Calculated properties

When the (001) surface of La2HfZrPt2 [Ibam] (4.7 Å film) is calculated with GGA-PBEsol, the density of states within about 0.2 eV of the Fermi level is 1.296 states/eV per atom. When VSn2S6 [R-3] is calculated with rVV10, the density of states within about 0.2 eV of the Fermi level is 0.466 states/eV per atom, the shear modulus (Hill average) is 20.49 GPa, the Young's modulus (Hill average) is 52.68 GPa, the elastic constant C11 is 117.5 GPa, the elastic constant C12 is 34.87 GPa and the elastic constant C13 is 23.63 GPa. We ran GGA-PBEsol on a (100) film of Pt4Ni5 (about 8 Å thick ({110} on the underlying cubic axes)) and found that its density of states within about 0.2 eV of the Fermi level is 1.659 states/eV per atom, its spin polarisation near the Fermi level is -60.63 % and its largest spin moment on one atom is 0.878 μB. When the (010) surface of CrRu5 [Cm] (5.3 Å film) is calculated with GGA-PBEsol, the density of states within about 0.2 eV of the Fermi level is 1.370 states/eV per atom. When the Sc₃NiAl₃Si₂ (101̄0) surface [P6̄2m] (5.7 Å thick film) is calculated with HSE, the density of states within about 0.2 eV of the Fermi level is 0.319 states/eV per atom. When the Mn₂IrAl (110) surface [F4̄3m] (4.1 Å thick film) is calculated with GGA-PBEsol, the density of states within about 0.2 eV of the Fermi level is 0.749 states/eV per atom, the spin polarisation near the Fermi level is -28.35 % and the largest spin moment on one atom is 3.823 μB. When Ca2PtAu [Amm2] is calculated with GGA-PBEsol, the density of states within about 0.2 eV of the Fermi level is 0.348 states/eV per atom and the mean Fermi velocity is 6.788 10⁵ m/s. When Ag2Te3 [Immm] is calculated with HISS, the density of states within about 0.2 eV of the Fermi level is 0.197 states/eV per atom.